Computed values

formula, space group, method, remark, highest phonon wavenumber at q = 0 (without LO–TO splitting) [1/cm]
Sc3NiAu2, P4/mmm, DFT (PBEsol), without LO-TO splitting, 260